Q: What does PBEsol give for the band of the bend of OH bonded to Al and Hf (the higher in wavenumber of 2 such; one mode per cell) at the reacting site after the step O-H* + AlEt3 → O-AlEt2* + C2H6 on hydroxylated monoclinic HfO2(-111), with 2.3 terminal OH and 2.3 bridging OH per nm² (1.3 nm² cell) (remark: not checked against measurements; the product may have lower forms; rough, from few k-points)?
A: The IIR per cell (in-plane, x + y) is 64 km/mol.

Task: estimate the HSE06 on r2SCAN geometries result for a Ga atom (bonded to 5 O at 1.87 to 2.12 Å) in a-InGaO (In:Ga = 2:1) (defect-free, quenched sample 6) (remark: such values missed their lab check; a learned potential made the glass).
Answer: NQCC C_Q for Ga-71 25.7 MHz

Task: estimate the r2SCAN ΔSCF on r2SCAN+rVV10 geometries result for a Cl atom (in ClF; bonded to F, and to Pt of the surface) of reacted ClF3 (split into ClF (on Pt) and 2 × F (on Pt)) on pristine platinum (111) substrate (coverage 0.94 per nm²) (remark: its lab check passed, but had no case like this; other products may be lower).
Answer: binding energy of the Cl 2p3/2 photoemission line (zero at the Fermi level, calibrated using one measured line) 199.46 eV

Task: estimate the RPBE//r2SCAN+rVV10 result for the reaction O-AlMe(OiPr)* + H2O2 → O-Al(OMe)(OiPr)* + H2O (oxidant's insertion; following O-H* + AlMe2(OiPr) → O-AlMe(OiPr)* + CH4; the grafted Al is bonded to one O and one OH of the surface) on α-cristobalite SiO2(101) with 4.9 single silanols per nm² (1.63 nm² cell) (remark: not checked against measurements).
Answer: barrier height ΔE‡ referenced to the adsorbed reactant state 1.22 eV, transition-state energy relative to the separated reactants 0.85 eV and reverse barrier from an intermediate 4.54 eV

Q: What does HSE06 give for Au on Si's site next to interstitial Li in diamond cubic Si [Fd-3m] (charge -1, spin 1/2, about C1 symmetry, nucleus: Au with 4 Si at 2.35 to 2.44 Å and 1 Li at 2.44 Å, part of the defect, 2.44 Å from the atom with the most spin)?
A: The integrated spin magnetization in the atom's Voronoi volume is 0.189 electrons, the spin-up minus spin-down s occupation in the atom's PAW sphere is -0.001 electrons, the net p-electron spin within the atom's projector augmented-wave sphere is 0.071 electrons and the d contribution to the site's PAW-sphere spin magnetisation is 0.061 electrons.

Q: What does HSE06 ΔSCF on r2SCAN geometries give for a complex of an Al atom occupying an Y lattice site and an O interstitial in cubic yttria [#206] (charge 0, on the Y site with 6 O at 2.25 to 2.33 Å, atom: O with 1 O at 1.49 Å, 1 Al at 1.92 Å and 2 Y at 2.46 to 2.61 Å, part of the defect) (remark: such values missed their lab check)?
A: The O 1s core-electron binding energy shift (ΔCEBE) relative to the pristine lattice is 2.85 eV.

Q: What does rev-vdW-DF2 give for adsorbed SiH3N(CH3)2 on the silicon-terminated (10-12) surface of TaSi2 already bearing 3.9 N(CH3)2 per square nanometer (1.53 nm² cell) (remark: this method missed its lab check on clean surfaces; an adsorbed state may be short-lived; it may split as it lands; it binds differently on the clean surface)?
A: The change in adsorption energy relative to the clean surface (positive = weaker binding) is 1.29 eV.

Task: estimate the r2SCAN+rVV10 result for the band of the rock of CH3 bonded to Si (mixed with the rock of CH3 bonded to Mo and Si; the lower in wavenumber of 2 such; one mode per cell) at the reacting site before the step Cl* + SiMe3* → SiMe3Cl (earlier: SiMe3Cl dissociates at its bond to Cl) on bare Mo(110) (1.1 nm² cell).
Answer: share of the assigned vibration in the band 68 %

Q: What does ωB97M-V//r2SCAN+rVV10 with a CCSD(T) cluster correction give for the etch step (*Ge)2(*GeH)Ge(SH) + HF(g) + HF(g) → (*Ge)2(*GeH)GeF + HF(g) + H2S(g) (HF replacing SH, with a second HF as the proton's relay) on Ge(100)-(2×1) slab, one SH plus one H per dimer, every SH on the same row side (at a site where one Ge atom starts bonded to S at 2.26, Ge at 2.45, Ge at 2.46, Ge at 2.50 Å, 1.28 nm² cell) (remark: r2SCAN+rVV10 missed its lab check on barriers)?
A: The intrinsic barrier from the adsorbed state is 1.24 eV and the overall barrier including desorption (largest rise from any state to a later one) is 1.24 eV.

Q: What does RPBE//rev-vdW-DF2 give for the SiH2OC(CH3)(CHC(CH3)(O)) adsorbate on Ir(100) (remark: the same calculation in rev-vdW-DF2 missed its lab check)?
A: The E_form using CH4, H2O, SiH4 and H2 gases as references is 4.77 eV.

Task: estimate the r2SCAN+rVV10 result for a shorted capacitor of polar (Pca21) Hf0.5Zr0.5O2 (111) between Ir(111) electrodes (6 cation planes thick, ordered alloy, fcc Ir strained to fit the film, abrupt single-domain model, polarization counted from cubic fluorite, with 1 O added for each outermost cation at its top interface, polarized away from the top interface, planes counted from the interface that the polarization points away from) (remark: not checked against measurements).
Answer: cation ⟨q_Bader⟩ in cation layer 1 2.66 e, cation ⟨q_Bader⟩ in cation layer 2 2.67 e, cation ⟨q_Bader⟩ in cation layer 3 2.67 e, cation ⟨q_Bader⟩ in cation layer 4 2.67 e, cation ⟨q_Bader⟩ in cation layer 5 2.67 e and cation ⟨q_Bader⟩ in cation layer 6 2.57 e

Q: What does r2SCAN give for interstitial H in amorphous In-Ga-Sn oxide (In:Ga:Sn = 4:1:1) (155-atom sample no. 2) (remark: a learned potential made the glass; the activation energy is too high, to judge by measurements on In-Ga-Zn oxides)?
A: The macroscopic migration barrier, highest saddle on the easiest long-range path minus deepest-site energy, q = +1 is 1.27 eV.

Q: What does harmonic transition-state theory on optB88-vdW//rev-vdW-DF2 give for isomerization of the cyclic adsorbate cyclo[C(CH3)(NCH3)N(CH3)Si]* to ring-opened SiC(CH3)(NCH3)2* on Co(0001) (remark: the same calculation in rev-vdW-DF2 missed its lab check on barriers; an earlier saddle may be higher; only an estimate, as no saddle converged)?
A: The decadic logarithm of the forward rate coefficient in s⁻¹ at 200 °C is 5.1, the decadic logarithm of the forward rate coefficient in s⁻¹ at 300 °C is 6.4, the decadic logarithm of the forward rate coefficient in s⁻¹ at 400 °C is 7.4 and the log₁₀ of the backward rate constant kb (s⁻¹) at 300 °C is 10.9.

Task: estimate the r2SCAN result for CoAl [Pm-3m] (in compression along [110], other stresses relaxed).
Answer: small-strain Young's modulus 355 GPa

Q: What does HSE06 give for near-interface N_O in an a-Al2O3/a-InGaZnO4 stack (2.6 Å into the amorphous Al2O3 from interface 2, at a site bonded to 2 Al, Fermi level at the VBM of amorphous InGaZnO4, against N2 molecules and O2 molecules) (remark: one site in one model; includes a wider rearrangement of the stack; not converged with the cell's size; an unsure charge correction; its depth differs with its charge; not checked against measurements)?
A: The formation energy (q = +4) is -1.45 eV.

Q: What does optB88-vdW on rev-vdW-DF2 geometries give for an ordered monolayer of the phosphonic acid C12H27O3P (R-PO(OH)2 → RPO3H* + ½ H2, R = dodecyl) on bare WC(0001), ending in W (4.55 molecules per nm², 1 per cell) (remark: not checked against measurements; noisy by about 0.05 eV)?
A: The substrate work function before coating is 5.07 eV.